DFT results

- Ta (Im-3m), Ag randomly substituted for Ta, 6.0 defects per 100 lattice sites: PBEsol RMS atomic displacement from lattice sites 0.04 Å, largest principal lattice strain in any cell vs. the perfect crystal at the same volume (±2 points) 0.4 %
- gas-phase dissociation In(OH)(Me-amd)2⁻ (rearranged) → In(OH)(Me-amd) + Me-amd⁻, Me-amd: N,N'-dimethylacetamidinato: ωB97M-V//ωB97X-D3(BJ) (remark: not checked against measurements) ΔE<sub>diss</sub>(0 K) 1.70 eV
- zinc-blende ZnSe (F-43m), Li on Zn's site next to Li on Zn's site, charge 0, Cs symmetry: RPBE at r²SCAN's lattice mean distance from Li to 2 Se neighbours for the defect's Li with the shorter distance to its nearest Se, 64-site cell, one k-point 2.348 Å, mean Li–Se distance (3 Se neighbours) at the defect Li with the longer distance to its nearest Se, 64-site cell, 1 k-point 2.439 Å
- decomposition of surface-bound CHC(O)CHCO to surface-bound CC(O)CHCO and hydrogen adatom on Rh(100): r²SCAN+rVV10//rev-vdW-DF2 (remark: the same calculation in rev-vdW-DF2 missed its lab check) activation barrier relative to the adsorbed reactant 0.72 eV
- polar orthorhombic (Pca21) Hf0.25Zr0.75O2 with Si on 6.25% of the cation sites, stress-free, one quasi-random Zr23Hf7Si2O64 cell: HSE06 (remark: not checked against measurements; the polar phase is strongly distorted; a more distorted form of the stress-free polar phase is lower) average ion-clamped dielectric constant ε<sub>∞</sub> 4.53
- B4 ZnO, Mo on the Zn site (Mo<sub>Zn</sub>), charge +3, spin 1/2, about Cs symmetry, nucleus: O with 3 Zn at 1.95 to 1.98 Å and 1 Mo at 2.16 Å, 2.16 Å from the atom with the most spin: HSE06 isotropic hyperfine parameter a for ¹⁷O 2.47 MHz, electron–nuclear dipolar coupling constant T for ¹⁷O (A∥ = A<sub>iso</sub> + 2T) -1.89 MHz, net unpaired spin inside the atomic Voronoi polyhedron 0.016 electrons
- rutile TiO<sub>2</sub>, Ni on the Ti site (Ni<sub>Ti</sub>), charge +2, spin 1, about Cs symmetry, nucleus: O with 1 Ni at 1.87 Å and 2 Ti at 1.93 to 2.10 Å, 2.6 Å from the atom with the most spin: r²SCAN on HSE06 geometries (remark: a lower, rearranged state exists; the ground state is unsure; in a test radical the isotropic part was over 25% off the all-electron value) isotropic hyperfine parameter a for ¹⁷O -5.79 MHz, electron–nuclear dipolar coupling constant T for ¹⁷O (A∥ = A<sub>iso</sub> + 2T) 2.89 MHz
- hexagonal La<sub>2</sub>O<sub>3</sub>, Al on the La site next to the O vacancy (Al<sub>La</sub>–V<sub>O</sub>), charge -1, spin 1/2, on the O site with 4 La at a mean 2.39 Å, about Cs symmetry, nucleus: La with 7 O at 2.37 to 2.81 Å, 3.91 Å from the atom with the most spin: DD-PBE0 on HSE06 geometries (remark: hardly checked against measurements for such a metal; the orbital term is left out, and may be large; the isotropic part lacks core polarization) isotropic hyperfine constant a<sub>iso</sub> of ¹³⁹La -7.85 MHz, ¹³⁹La dipolar hyperfine term A<sub>dip</sub> (A∥ = A<sub>iso</sub> + 2A_dip) 2.65 MHz
- reaction Al(CH3)3* → Al(CH3)2* + CH3* on Al-terminated γ-TiAl(110) precovered with 3.7 CH3CH(CH3)O per nm², lateral cell area: 1.37 nm²: RPBE//rev-vdW-DF2 (remark: this method puts whole depositions too far uphill; an adsorbed state may be short-lived; it may split as it lands; the layer rearranges into a higher form than its reference, and a lower one may exist; the search may have missed a lower arrangement of the layer) reaction energy for separately adsorbed reactants and products 0.29 eV
- the reaction Al(dmap)* → Al* + dmap* on Al-terminated NiAl(100), dmap: 1-dimethylamino-2-propoxide: rev-vdW-DF2 (remark: DFT didn't follow the whole path) Al–O distance in the transition state, breaking bond 2.60 Å, transition-state imaginary-mode wavenumber with immobile slab atoms, sign dropped 120 cm-1, ZPE correction to E<sub>a</sub>,fwd -0.05 eV
- 4H-SiC, Ca on the C site (Ca<sub>C</sub>), 4H, Ca on the C(h) site, relaxed off-center, q = +3, 1 unpaired electron, 1×10²⁰ cm⁻³, no free-carrier scattering: PBEsol (partly with r²SCAN force constants) + T-matrix and Boltzmann transport (remark: the same calculation in r2SCAN missed its lab check on dopants that give free carriers; the defect's scattering is probably a little low; leaves out scattering by the defect's spin or reorientation; may not be converged in the phonon mesh; rough, as its electronic state depends on the k-points) κ<sub>L</sub> (⊥ c, 300 K) 132 W m-1 K-1, lattice thermal conductivity along the c axis at 300 K 122 W m-1 K-1
- RhF<sub>6</sub> on the Si-terminated RhSi(011) surface (MnP type, axes b < a < c) with a precoverage of 7.6 I per nm², lateral cell area: 1.58 nm²: rev-vdW-DF2 (remark: this method missed its lab check on clean surfaces; the layer rearranges into a higher form than its reference, and a lower one may exist; it may split as it lands) adsorption energy difference from the bare surface (positive if weaker) 1.82 eV
- the gas-phase ion-pair formation e⁻ + Zr(NMe2)3(SMe) → Zr(NMe2)3⁺ + SMe⁻ + e⁻: r²SCAN-D4//ωB97X-D3(BJ) (remark: not checked against measurements) thermochemical threshold at 0 K 7.17 eV
- amorphous In-Ga-Zn oxide (In:Ga:Zn = 1:4:1), In atom (bonded to 5 O; to 6 O without the defect; 2.32 Å from the defect) at an O vacancy (charge 0; the missing O was bonded to 1 In, 2 Ga and 1 Zn; nearest metals Ga at 1.5 Å, Zn at 1.8 Å, In at 2.3 Å, Ga at 2.8 Å and Zn at 3.1 Å): HSE06 on r²SCAN geometries (remark: such values missed their lab check, which had only other elements; a learned potential made the glass) ¹¹⁵In C_Q -224 MHz
- MoO2F2 adsorbed on Mo(110) precovered with 23.2 B per nm², 1.12 nm² cell: RPBE//rev-vdW-DF2 (remark: the same calculation in rev-vdW-DF2 missed its lab check on clean surfaces; it may split as it lands) adsorption energy difference from the bare surface (positive if weaker) 1.81 eV
- monoclinic HfO2 (P21/c), C on O's site next to La on Hf's site, charge +2, spin 1/2, on the O site with 3 Hf at a mean 2.08 Å, about C1 symmetry, nucleus: O with 3 Hf at 2.05 to 2.21 Å and 1 La at 2.44 Å, 2.94 Å from the atom with the most spin: PBEsol on HSE06 geometries isotropic hyperfine parameter a for ¹⁷O -6.28 MHz, electron–nuclear dipolar coupling constant T for ¹⁷O (A∥ = A<sub>iso</sub> + 2T) -3.34 MHz, nuclear quadrupole coupling constant of ¹⁷O 0.64 MHz, net unpaired spin inside the atomic Voronoi polyhedron 0.030 electrons